First-principles data

## 5-layer stack of WS2 in AbA BcB CbC BcB CbC stacking, site order: bottom to top, uppercase = anion
LDA results
remark: not checked against measurements; the LDA lacks long-range dispersion
interlayer binding energy (per interface): 12.53 meV/Å²

## beta-Ga2O3, Ge–vacancy defect pair (Ge_Ga–V_Ga), charge -2, on the Ga site with 4 O at 1.84 to 1.87 Å, atom: Ge with 6 O at 1.85 to 1.94 Å, part of the defect
PBEsol ΔSCF on r²SCAN geometries results
remark: such values missed their lab check
core-level Ge 2p binding-energy shift (relative to Ge on Ga's site at charge +1): -1.82 eV

## NH3/Mo(110)
rev-vdW-DF2 results
remark: this method missed its lab check on binding energies
harmonic free energy of adsorption at 10 Pa (200 °C): 0.00 eV
harmonic free energy of adsorption at 10 Pa (300 °C): 0.22 eV
harmonic free energy of adsorption at 10 Pa (400 °C): 0.43 eV

## Σ3 [1-10] asymmetric tilt grain boundary joining the (771) and (113) planes in rocksalt MgO
r²SCAN results
remark: not checked against measurements
work of separation: 2.75 J/m²

## a 2-atom Pt cluster on Ag(111), lowest heaped or upright form
r²SCAN+rVV10 results
shortest Pt-Pt distance within the cluster: 2.35 Å
shortest distance to a surface Ag atom: 2.56 Å
net Bader charge on the cluster: -0.47 e
net Hirshfeld spin moment on the cluster: 1.1 μB
adhesion energy against the free cluster frozen in this shape (positive if bound): 2.94 eV

## vacancy-compensated Be-doped Pca2₁ HfO2, Be on 9.38% of cation sites and vacancies on 4.69% of O sites, cell and ions relaxed to zero stress, single Hf29Be3O61 SQS cell, single-domain state, 1 along the long axis, 3 along P measured from the fluorite phase
LDA results
remark: not checked against measurements; the polar phase is strongly distorted; a more distorted form of the stress-free polar phase is lower
piezoelectric constant e33: -0.73 C/m²
piezoelectric constant e31: -0.21 C/m²
piezoelectric constant e32: -0.70 C/m²
piezoelectric constant e15: 0.12 C/m²
piezoelectric constant e24: 0.67 C/m²

## amorphous oxide with a metal composition of In:Ga:Zn = 3:1:2, Ga atom (bonded to 5 O; 2.62 Å from the defect) at interstitial H (charge -1; as a hydroxyl; nearest metals Zn at 2.5 Å, Ga at 2.6 Å, Zn at 2.6 Å, Zn at 2.6 Å and In at 2.7 Å)
LAK on r²SCAN geometries results
remark: such values missed their lab check; a learned potential made the glass; it may ionize in a larger cell; metals trap two of the electrons, and in HSE06 such forms are almost never as stable as charge +1; includes a lasting rearrangement of the glass
quadrupole coupling C_Q of ⁷¹Ga: 11.3 MHz

## amorphous InGaZnO4, In atom (bonded to 5 O; 3.96 Å from the defect) at an O vacancy (charge 0; the missing O was bonded to 2 In, 1 Ga and 1 Zn; nearest metals In at 2.1 Å, Zn at 2.2 Å, In at 2.3 Å, Ga at 2.4 Å and Zn at 3.3 Å)
LAK on r²SCAN geometries results
remark: such values missed their lab check, which had only other elements; a learned potential made the glass
quadrupole coupling C_Q of ¹¹⁵In: -184 MHz

## dimerized Si(100) (2×1) with a single Br chemisorbed on every dimer atom, one impact of a neutral 35 eV Ar atom, incident along the normal, aimed at a point 0.1 Å from the highest Si atom, on a line that passes 0.77 Å from Br 2.1 Å above the top and 0.10 Å from Si at the top, slab at 0 K, depths below the host's highest atom, negative above it
r²SCAN molecular dynamics results
remark: one trajectory, not a mean
gain in potential energy (at 163.7 fs): 19.95 eV
gain in potential energy (at 499.7 fs): 14.30 eV

## amorphous SiO2 with 4.1 OH groups/nm², O atom (in a molecule with no bond to the surface; bonded to C; one of 2 alike) of intact adsorbed CoCp(CO)2, coverage 0.69 × 10¹⁴ cm⁻²
PBEsol ΔSCF on r²SCAN+rVV10 geometries results
remark: its lab check passed, but had no case like this; one small patch, and a learned potential made the glass; the surface is metastable, as it has a lower form
core-level O 1s binding energy (from the vacuum level of the adsorbate-free surface, calibrated to one measured line): 538.76 eV
core-level O 1s binding-energy shift (relative to the substrate's own line): 0.60 eV

## amorphous Si3N4 with 4.3 × 10¹⁴ F/cm² and 4.3 × 10¹⁴ NH/cm², etch step (*N)2SiF2 + HCl(g) → (*N)SiClF2 + *NH (HCl breaking the Si-N back bond; once the site has reacted with 1 HF), Si site with initial bond lengths Si-F 1.58, 1.58 Å and Si-N 1.72, 1.74 Å, breaking the 1.72 Å bond, 1.16 nm² cell
rev-vdW-DF2//r²SCAN+rVV10 results
remark: not checked against measurements; its edge-sharing tetrahedra may be unusually reactive; one patch of a glass that a learned potential made; one site of one small amorphous model; the surface is metastable, as it has a lower form
reaction energy (from the separated reactants to the product): -0.22 eV

## Ir/Cu(100) (single adatom, 3% biaxial compression)
r²SCAN+rVV10 results
distance to the nearest Cu atom (at its lowest site): 2.39 Å
height above the clean surface's outermost atom (at its lowest site): 1.65 Å
Bader charge (at its lowest site): -0.49 e
magnitude of its Hirshfeld spin moment (at its lowest site): 0.57 μB